Computed values

[PET-OMAD-S+D3(BJ) (machine-learned potential)] HfNH in F-43m, cubic, (1 1 0) face, 10.4 Å film: surface energy per unit area = 2.25 J/m²
[r²SCAN+rVV10] InGa2AlO6 (indium gallium aluminum oxide) in C2/c, monoclinic, (0 0 1) face, 5.2 Å film (remark: doubtful: it includes the strain energy of another functional's geometry): surface energy per unit area = 1.47 J/m²
[PBEsol] CuSnBiTe3 (copper tin bismuth telluride) in P2_1/m, monoclinic, (0 1 0) face, 8.5 Å film: surface energy per unit area = 0.29 J/m²
[HSE06] La2Sc2Ge2N in I4/mmm, tetragonal, (1 0 0) face, 10.9 Å film (remark: doubtful: it includes the strain energy of another functional's geometry): surface energy per unit area = 1.40 J/m²
[r2SCAN] intermetallic AuAg3 in Cmcm, orthorhombic, (0 1 0) face, 9.9 Å film: surface energy per unit area = 0.90 J/m²
[HSE06] Fr2RbSb (francium rubidium antimonide) in P6_3/mmc, hexagonal, (0001) face, 6.0 Å film: surface energy per unit area = 0.10 J/m²
[r2SCAN] intermetallic Zr2RuZn in P4/mmm, tetragonal, (1 1 0) face, 4.6 Å film: surface energy per unit area = 1.76 J/m²
[SevenNet-l3i5 (machine-learned potential)] Ru4Ir4Ni in I4/mmm, (100) surface, 8.0 Å film: surface energy per unit area = 2.56 J/m²